oxygen vacancy in amorphous InGaZnO4 (cooling rate 270 K/ps) (model 3 (168 atoms/cell)) was studied in DFT (r2SCAN) (remark: a learned potential made the glass; not checked against measurements; corrected for the glass's own relaxation), where its long-range migration barrier from the lowest-energy site, charge state +2 equals 1.35 eV.